{"formula": "ZrO2", "sg": "Pca21", "case": "(100) surface, 10.5 Å film", "expt.": "ZrO2 (monoclinic, P21/c): mean surface energy = 3.4 J/m² (surface enthalpy, anhydrous surface, averaged over facets, calorimetry on nanoparticles)", "xc": "PBE", "remark": "doubtful: it includes the strain energy of another functional's geometry", "γ_surf [J m-2]": 1.11}